{"formula": "nitrogen-doped polar orthorhombic Hf0.5Zr0.5O2 (space group Pca2_1), N on 3.12% of anion sites, compensating V_O on 1.56% of O sites", "case": "(111) film with ε_xx = ε_yy = -2% in the film plane, one quasirandom Hf16Zr16O61N2 supercell, monodomain, index 1 for the long axis, index 3 for the polarization direction relative to fluorite", "xc": "LDA", "remark": "not checked against measurements", "effective piezoelectric coefficient d33,f of a clamped film along the film normal [pm/V]": -2.24}
{"formula": "one Ar atom on free-standing graphene with a divacancy whose 4 rim atoms each carry one H", "xc": "RPBE-D3(0) on r²SCAN+rVV10 geometries", "remark": "r2SCAN+rVV10 missed its lab check on the few such cases measured; partly strain, at r2SCAN+rVV10's lattice constant", "ΔE_TS for permeation (vs. free gas) [eV]": 5.97, "permeation barrier from the physisorbed state [eV]": 6.08}
{"formula": "hydroxylated monoclinic ZrO2(-111), with 4.5 bridging OH per nm²", "case": "C atom (in C9H17N2O3Zr; bonded to 3 H and N; one of 3 alike) of the adsorbed product of the step O-Zr(C5H5)(NMe2)2* + O3 → O-Zr(C5H5)(NMe2)(NMeCH2-OOOH)* (earlier: ZrCp(NMe2)3 binds at O-H and loses NMe2 as HNMe2), coverage 0.75 per nm²", "xc": "r²SCAN+rVV10", "remark": "the product may have lower forms", "minimum C–H bond length [angstrom]": 1.09, "longest C–H bond [angstrom]": 1.10, "length of the C–N bond [angstrom]": 1.47, "height relative to the topmost heavy atom of the surface before adsorption [angstrom]": 1.5}
{"formula": "a-InGaO (In:Ga = 1:1)", "case": "O atom (bonded to 1 In and 2 Ga at 1.82 to 2.22 Å), quenched sample no. 6, free of defects", "xc": "HSE06 on r²SCAN geometries", "remark": "such values missed their lab check; a learned potential made the glass", "¹⁷O quadrupole coupling constant (C_Q) [MHz]": 5.02}
{"formula": "gaseous Zr(NMe2)(OH)", "case": "name: (dimethylamido)(hydroxo)zirconium", "xc": "binary-encounter-Bethe (BEB) theory on G0W0 levels//ωB97X-D3(BJ)", "remark": "not checked against measurements; a ground state's spin is unsure; spin-contaminated", "maximum of the total ionization cross section σ_ion(E) for electron collisions [Å²]": 17.2, "peak position of the electron-impact ionization cross section [eV]": 68}
{"formula": "ordered Mg0.5Zn0.5O", "sg": "Pmc21", "case": "Cu substitutional on Mg (Cu_Mg), ordered alloy", "xc": "G0W0 from r²SCAN + r²SCAN relaxation energies", "remark": "less sure for a partly filled d or f shell; the host's gap may be too narrow; a doubtful quasiparticle; not converged with the cell's size; not checked against measurements", "(0/-1) charge transition level above the VBM [eV]": 5.02}
{"formula": "SiH3CH3(ads) → SiH2CH3(ads) + H(ads) on Si-terminated PtSi(011), axes b < a < c, at an F precoverage of 5.1 nm⁻²", "case": "slab cell with a surface area of 1.58 nm²", "xc": "rev-vdW-DF2", "remark": "this method missed its lab check on clean surfaces' barriers; it binds differently on the clean surface", "difference in gas-referenced transition-state energy between the covered and clean surfaces (covered − clean) [eV]": -0.08}
{"formula": "amorphous oxide with a metal composition of In:Ga:Zn = 1:3:2", "case": "nearest metal to an H on metal at interstitial H (charge -1)", "xc": "r²SCAN ΔSCF", "remark": "not checked against measurements; a learned potential made the glass; without the cell's charged background, about 0.2 eV higher per unit of positive charge; some sites include a lasting rearrangement of the glass; most sites probably have a lower form", "ΔE_B(Ga 2p) relative to the Ga average in the defect-free film (mean of 12 sites where the atom is Ga) [eV]": -0.28, "minimum Ga 2p core-level shift (CLS) across 12 Ga sites, referenced to the mean Ga binding energy in the defect-free film [eV]": -0.72, "shift in Ga 2p core-electron binding energy (ΔCEBE) from the Ga average of the film without defects, maximum of 12 gallium sites [eV]": 0.09, "Ga 2p core-level binding energy shift relative to the Ga average in the defect-free film, averaged over the 5 sites bonded to 3 O and 1 H [eV]": -0.27, "Ga 2p core-level binding energy shift relative to the Ga average in the defect-free film, averaged over the 6 sites bonded to 4 O and 1 H [eV]": -0.29, "ΔE_B(In 3d) relative to the In average in the defect-free film (mean of 5 sites where the atom is In) [eV]": -0.12}
{"formula": "OH-terminated α-cristobalite SiO2(101) with 4.9 single Si-OH groups per nm²", "case": "band of the bend of OH bonded to Hf and Si (mixed with the Si-O stretch of OH bonded to Si; bend of OH bonded to Si; 2 modes per cell) at the reacting site before the step Hf-O-H* + Hf(NMe2)4 → Hf-O-Hf(NMe2)3* + HNMe2 (earlier: HfCl4 binds at O-H and loses Cl as HCl, then H2O replaces the grafted group's Cl with OH, releasing HCl (three times)), 1.6 nm² per periodic cell", "xc": "r²SCAN+rVV10", "assigned motion's contribution to the vibrational band [%]": 36}
{"formula": "ordered Hf0.5Zr0.5O2", "sg": "Pc", "case": "Ge substitutional on Hf (Ge_Hf), total spin moment of 1 μB in the -1 charge state and 0 μB in the -2 charge state", "xc": "HISS", "remark": "one charge is never the lowest (negative U)", "configuration-coordinate difference ΔQ between the q = -1 and q = -2 equilibrium geometries [amu^½ Å]": 2.19, "largest shift in atomic position between the relaxed -1 and -2 charge states [angstrom]": 0.15}
{"formula": "clean rutile GeO2 (110) surface", "case": "ordered monolayer of the alcohol C8H18O (R-OH → RO* + H*, R = octyl, H* on a surface anion), packing density 4.2 molecules/nm², 3 per supercell", "xc": "rev-vdW-DF2", "remark": "this kind of calculation missed its lab check; sensitive to the slab's thickness; such changes were mostly too negative; protons moved, so the layer isn't quite the equation's product", "work function shift ΔΦ on coating (vacuum-level step, excluding band bending) [eV]": -2.31}
{"formula": "a single Ge adatom on Mg(0001)", "xc": "transition-state theory on r²SCAN+rVV10", "remark": "this method missed its lab check on barriers", "surface-diffusion hop rate per path, lowest-barrier direction, 25 °C [s⁻¹]": 9.7e+10}